TcTe2O6 (Pmmn) by r2SCAN meta-GGA → net magnetization 0.00 μ_B/atom